| compound | space group | theory | density [g/cm³] | energy above competing phases [meV/atom] | cohesive energy [eV/atom] | states at Fermi level [per eV per atom] |
|---|---|---|---|---|---|---|
| Hf3Ge | I-4 | DFT-r2SCAN | 12.42 | 23 | 6.26 | 0.78 |